DFT results

Task: estimate the HSE06@PBE result for a 2D slab of Pb2SnO3 (space group P2_1/m, monoclinic) (number of layers: 2).
Answer: conduction band minimum below the vacuum level 2.51 eV

Q: What does PBE+D3(BJ) give for a 2D slab of InSbSe3 (space group R3m, rhombohedral) (1L) (remark: doubtful)?
A: The conduction band minimum below the vacuum level is 4.58 eV.

Task: estimate the optB88-vdW result for a 2D slab of WMoS4 (space group Cm, monoclinic) (number of layers: 2) (remark: doubtful).
Answer: conduction band minimum below the vacuum level 4.39 eV

Q: What does HSE06@PBE give for the rutile GeO2(001) surface (space group P4_2/mnm, tetragonal) (thickness t = 8.7 Å)?
A: The conduction band minimum below the vacuum level is 6.40 eV.

Task: estimate the PBEsol result for the rhombohedral YOF(0001) surface (space group R-3m, rhombohedral) (thickness t = 12.5 Å).
Answer: conduction band minimum below the vacuum level 1.79 eV

Task: estimate the LDA result for a 2D slab of Ge2AsP (space group Cm, monoclinic) (number of layers: 2) (remark: doubtful).
Answer: conduction band minimum below the vacuum level 4.36 eV

Q: What does RPBE give for the InGaN2(010) surface (space group Cm, monoclinic) (thickness t = 5.0 Å)?
A: The conduction band minimum below the vacuum level is 4.48 eV.

Q: What does PBE give for the TiO2-II(010) surface (thickness t = 11.0 Å)?
A: The conduction band minimum below the vacuum level is 4.41 eV.
In experiments on TiO2 (rutile, P42/mnm), the electron affinity is 4 eV.

Task: estimate the PBEsol result for a (0001) thin film of Al2O3 (roughly 9 Å in thickness, outermost Al sites occupied by In).
Answer: conduction band minimum below the vacuum level 2.52 eV

Q: What does PBE give for the GaAl4P3As2(100) surface (space group Imm2, orthorhombic) (thickness t = 4.0 Å)?
A: The conduction band minimum below the vacuum level is 3.67 eV.

Task: estimate the PBEsol result for the (100) surface of Zn2Sn2GeO8 (space group C2/m) (10.4 Å film).
Answer: conduction band minimum below the vacuum level 5.33 eV

Q: What does PBE give for a 2D slab of AlGaSeS?
A: The conduction band minimum below the vacuum level is 3.83 eV.

Q: What does PBE give for the (0001) surface of layered hexagonal AlN (space group P63/mmc) (8.4 Å film)?
A: The conduction band minimum below the vacuum level is 2.12 eV.
When AlN (wurtzite, P63mc) is measured, the electron affinity is 1.9 eV (298 K).

Q: What does PBE give for the Ta2O5(110) surface (space group Cmmm, orthorhombic) (thickness t = 11.1 Å)?
A: The conduction band minimum below the vacuum level is 4.11 eV.
Experimentally, Ta2O5 (phase not stated) has an electron affinity of 3.3 eV.

Task: estimate the r²SCAN+D4 result for the Hg3Zn2SeTe4(11-20) surface (space group R3m, rhombohedral) (thickness t = 6.6 Å).
Answer: conduction band minimum below the vacuum level 3.86 eV

Q: What does PBEsol give for a 2D slab of GePtS2Se2?
A: The conduction band minimum below the vacuum level is 4.75 eV.

Q: What does RPBE give for a 2D slab of 2H-WTe2 (1L)?
A: The conduction band minimum below the vacuum level is 3.45 eV.

Task: estimate the RPBE result for the (010) surface of ZrP2 (space group Pnma) (5.2 Å film).
Answer: conduction band minimum below the vacuum level 3.86 eV

Task: estimate the PBEsol result for the thortveitite-type Cd2As2O7(110) surface (thickness t = 16.7 Å).
Answer: conduction band minimum below the vacuum level 5.67 eV

Task: estimate the PBE+D3 result for a 2D slab of SnSSe (space group P3m1, trigonal) (number of layers: 3) (remark: doubtful).
Answer: conduction band minimum below the vacuum level 5.21 eV

Q: What does PBE+D3(BJ) give for a 2D slab of HfSSe (space group P2/m, monoclinic) (number of layers: 4)?
A: The conduction band minimum below the vacuum level is 5.27 eV.

Q: What does PBE give for a (110) thin film of KF (roughly 11 Å in thickness, outermost K sites occupied by Ag)?
A: The conduction band minimum below the vacuum level is 4.28 eV.

Task: estimate the PBEsol result for the BeCd4Se2Te3(010) surface (space group Cm, monoclinic) (thickness t = 4.3 Å).
Answer: conduction band minimum below the vacuum level 3.45 eV

Q: What does PBE0@PBE give for a 2D slab of Sn3GeS8 (space group P2/m, monoclinic) (number of layers: 2)?
A: The conduction band minimum below the vacuum level is 4.85 eV.